Computed values

NiAu2As2 (P21/c)
functional: r²SCAN+rVV10
formation energy: -0.14 eV per atom

Mg2Al2O5 (Cm)
functional: r²SCAN
formation energy: -3.15 eV per atom

TiMnCo4Ge2 (P4/mmm)
functional: r²SCAN
formation energy: -0.38 eV per atom

MoOBr2 (C2/c)
functional: HSE06+D3
formation energy: -1.05 eV per atom